Computed values

Crystal & Symmetry & System & Theory & Remark & m$_{loc}$(Ge), q = +2, PAW-sphere projection [μ_B] \\
\hline
Ta$_3$N$_5$ (tantalum(V) nitride) & Cmcm & Ge on the Ta site, 8f Wyckoff site, 6 N neighbours, mean distance 2.09 Å & r²SCAN & this charge state isn't settled & 0.00 \\